Simulation summary

We ran ωB97M-V//ωB97X-D3(BJ) on the gas-phase dissociation InMe2(GeH3)⁻ → InMe2⁻ + GeH3 (remark: not checked against measurements) and found that its energy change on dissociation at 0 K is 2.09 eV.

We ran ωB97M-V//ωB97X-D3(BJ) on the gas-phase dissociation SiMe3(NCO)⁻ → SiMe2(NCO) + CH3⁻ (remark: not checked against measurements; the ion is at best metastable; a dipole-bound anion wouldn't show in this basis) and found that its energy change on dissociation at 0 K is 3.36 eV.

When SiCl(NH₂)₂⁻(g) → Si(NH₂)₂(g) + Cl⁻(g) is calculated with ωB97M-V//ωB97X-D3(BJ) (remark: not checked against measurements), the energy change on dissociation at 0 K is 0.72 eV.

We ran ωB97M-V//ωB97X-D3(BJ) on the gas-phase dissociation Nb(OEt)2⁺ → Nb(OEt) + OEt⁺ (rearranged) (remark: not checked against measurements) and found that its energy change on dissociation at 0 K is 4.90 eV.

We ran ωB97M-V//ωB97X-D3(BJ) on the gas-phase dissociation Nb(NtBu)H3⁻ → Nb(NtBu)H2⁻ + H (remark: not checked against measurements) and found that its energy change on dissociation at 0 K is 3.00 eV.

We ran ωB97M-V//ωB97X-D3(BJ) on the gas-phase dissociation Zr(SiH3)(OMe)3⁻ → Zr(OMe)3 + SiH3⁻ (remark: not checked against measurements) and found that its energy change on dissociation at 0 K is 1.35 eV.

When the gas-phase dissociation SiH2(py)⁻ → SiH(py) + H⁻ (py: pyridine) is calculated with ωB97M-V//ωB97X-D3(BJ) (remark: not checked against measurements), the energy change on dissociation at 0 K is 3.07 eV.

When the gas-phase dissociation Hf(vinyl)(OMe)3⁻ → Hf(vinyl)(OMe)2 + OCH3⁻ is calculated with ωB97M-V//ωB97X-D3(BJ) (remark: not checked against measurements; the ion is at best metastable), the energy change on dissociation at 0 K is 3.18 eV.

We ran ωB97M-V//ωB97X-D3(BJ) on POBr₃⁻(g) → POBr₂(g) + Br⁻(g) (remark: not checked against measurements) and found that its energy change on dissociation at 0 K is 1.78 eV.

We ran ωB97M-V//ωB97X-D3(BJ) on the gas-phase dissociation Al(vinyl)Cl2⁺ → Al(vinyl)Cl + Cl⁺ (remark: not checked against measurements) and found that its energy change on dissociation at 0 K is 8.40 eV.

We ran ωB97M-V//ωB97X-D3(BJ) on NiF₃⁻(g) → NiF₂(g) + F⁻(g) (remark: not checked against measurements) and found that its energy change on dissociation at 0 K is 3.30 eV.

When the gas-phase dissociation SiHFBrI⁻ → SiHBrI + F⁻ is calculated with ωB97M-V//ωB97X-D3(BJ) (remark: not checked against measurements), the energy change on dissociation at 0 K is 4.02 eV.

When loss of SH⁺ from gaseous WCl₅(SH)⁺ to leave neutral WCl₅ is calculated with ωB97M-V//ωB97X-D3(BJ) (remark: not checked against measurements), the energy change on dissociation at 0 K is 2.38 eV.

When loss of OH⁺ from gaseous WCl₃(OH)⁺ to leave neutral WCl₃ is calculated with ωB97M-V//ωB97X-D3(BJ) (remark: not checked against measurements), the energy change on dissociation at 0 K is 9.36 eV.

When the TeOF₂ + O⁺ dissociation channel of isolated TeO₂F₂⁺ is calculated with ωB97M-V//ωB97X-D3(BJ) (remark: not checked against measurements), the energy change on dissociation at 0 K is 3.40 eV.

When the gas-phase dissociation TaF5(NHMe2)⁺ (in loosely held pieces) → TaF5⁺ + HNMe2 is calculated with ωB97M-V//ωB97X-D3(BJ) (remark: not checked against measurements), the energy change on dissociation at 0 K is 5.63 eV.

We ran ωB97M-V//ωB97X-D3(BJ) on the gas-phase dissociation AcOEt⁻ (in loosely held pieces) → CH3C(O)OCH2 + CH3⁻ (parent molecule: ethyl acetate) (remark: not checked against measurements; a structure keeps a stray imaginary mode; the ion is at best metastable) and found that its energy change on dissociation at 0 K is 3.38 eV.

We ran ωB97M-V//ωB97X-D3(BJ) on the gas-phase dissociation AlMe2Et⁺ → AlMe2⁺ + C2H5 (remark: not checked against measurements) and found that its energy change on dissociation at 0 K is 1.02 eV.

When the gas-phase dissociation GeF4(PMe3)⁺ (in loosely held pieces) → GeF4 + PMe3⁺ is calculated with ωB97M-V//ωB97X-D3(BJ) (remark: not checked against measurements), the energy change on dissociation at 0 K is 0.16 eV.

When the gas-phase dissociation GaMe(OH)⁻ → GaMe + OH⁻ is calculated with ωB97M-V//ωB97X-D3(BJ) (remark: not checked against measurements), the energy change on dissociation at 0 K is 2.49 eV.

When the SnH₂(NH₂) + H⁺ dissociation channel of isolated SnH₃(NH₂)⁺ is calculated with ωB97M-V//ωB97X-D3(BJ) (remark: not checked against measurements), the energy change on dissociation at 0 K is 7.77 eV.

When removal of one neutral fluorine atom from GeF₂Cl⁺ in vacuum to leave GeFCl⁺ is calculated with ωB97M-V//ωB97X-D3(BJ) (remark: not checked against measurements), the energy change on dissociation at 0 K is 4.28 eV.

When gas-phase decomposition of the NbO(OH)₂⁻ anion to OH⁻ and neutral NbO(OH) is calculated with ωB97M-V//ωB97X-D3(BJ) (remark: not checked against measurements), the energy change on dissociation at 0 K is 4.59 eV.

When the gas-phase dissociation AlCl2(OPh)⁺ → AlCl2 + OPh⁺ is calculated with ωB97M-V//ωB97X-D3(BJ) (remark: not checked against measurements), the energy change on dissociation at 0 K is 4.44 eV.